Simulation summary

## ZrB2 (P6/mmm), dissolved Cu, rich limits set by the pure elements or spontaneous vacancies, ignoring other compounds
RPBE on r²SCAN geometries results
remark: the same calculation in r2SCAN missed its lab check; may not be converged with the cell's size; this route is in doubt
equilibrium activation energy of diffusion by Zr vacancies, from its most stable site (Zr-rich): 12.84 eV
equilibrium activation energy of diffusion by Zr vacancies, from its most stable site (B-rich): 6.17 eV